AgCuSb₂S₄ (Pmn2₁, #31) / r²SCAN+rVV10 / static dielectric constant 22.9
Zr₂TiZn₃ (R3̄m, #166) / r2SCAN / volume 17.5 Å³/atom
Na₂ZnH₄ (Fd3̄m, #227) / r2SCAN / density 2.28 g/cm³
KBaPt₆Ge₂ (I4mm, #107) / r2SCAN / volume 19.8 Å³/atom
Tl₄BaS₃ (I4/mcm, #140) / r2SCAN / formation energy -0.86 eV/atom
YCuS₂ (P3m1, #156) / r²SCAN, averaged at 300 K / mean hole mass 0.76 mₑ
Zr₅ZnSb₃ (P6₃/mcm, #193) / r2SCAN / share of sunlight that a flat surface absorbs 45 % / plasmonic quality −ε1/ε2 at 300 nm 0.00 / reflectance at 300 nm 42 % / transmittance of daylight through a film 10 nm thick 26 % / contrast of the reflectance between polarisations at 300 nm 6 points / ratio of the second-greatest to the greatest of the three principal plasma energies 0.85
alpha-Bi₂O₂(SeO₃) (Aem2, #39) / HSE06 / electronic permittivity 4.26 / lowest optical vibration at Γ 12 cm⁻¹ / highest vibration at Γ, with the longitudinal shift 852 cm⁻¹
CsCu₃Te₃ (Pm3̄n, #223) / r²SCAN+rVV10 / magnetic moment 0.00 μB/atom
Fe2N (P-1) / r²SCAN, from the Fermi surface / mean plasma frequency 2.13 eV
BaIr₂BP (I4mm, #107) / isotropic Eliashberg theory in PBEsol / superconducting temperature by isotropic Eliashberg theory 0.0 K
Ba₃Pd₂ZnP₃ (P6̄2m, #189) / r2SCAN / spin polarisation of the current, negative for the minority spin 0.0 % / lowest plasma frequency of any direction 0.47 eV / highest plasma frequency of any direction 3.60 eV / resistivity times mean free path 35.9 10⁻¹⁶ Ω m² / resistivity times mean free path, along the best axis 24.2 10⁻¹⁶ Ω m² / root-mean-square Fermi velocity 5.99 10⁵ m/s
1T-TiTe2 (P-3m1) / PBEsol / phonon-limited resistivity at 300 K along the best direction 35.70 μΩ cm / ratio of the highest to the lowest resistivity by direction 1.87 / phonon-limited resistivity at 77 K by Ziman's formula 6.78 μΩ cm / rise of the phonon-limited resistivity with temperature at 300 K 0.36 % per K / Drude lifetime of the electrons at 300 K 9.5 fs / plasma energy in PBEsol 3.49 eV
ZnInPS (Pmn2₁, #31) / a calculation of effective masses (r²SCAN on HSE06's structure, without spin-orbit coupling) (remark: or more) / hole mass in the heaviest direction 50 mₑ
La2C2I (C2/m) / r2SCAN / resistivity at 300 K of a square wire 8 nm wide in r2SCAN 35.7 μΩ cm
MgCd₂Sb₂ (P3̄m1, #164) / HSE06 / computed band gap 0.00 eV